Computed values

formula & space group & theory & result \\
\hline
Ac$_{6}$CmO$_{12}$ & R-3, no. 148 & r2SCAN shifted to the HSE06 gap & refractive index at long wavelengths 2.19; electronic permittivity 4.80; refractive index at 589 nm 2.45; birefringence at long wavelengths 0.034; birefringence at 589 nm 0.020; onset of direct absorption at 1 per μm 1.68 eV \\
Sc$_{8}$Cu$_{2}$Ga & C2/m, no. 12 & r2SCAN meta-GGA & elastic constant (C44) 50.3 GPa; elastic constant (C55) 36.8 GPa; elastic constant (C66) 31.0 GPa; elastic constant (C15) 4.0 GPa; elastic constant (C25) 0.1 GPa; elastic constant (C35) -12.8 GPa \\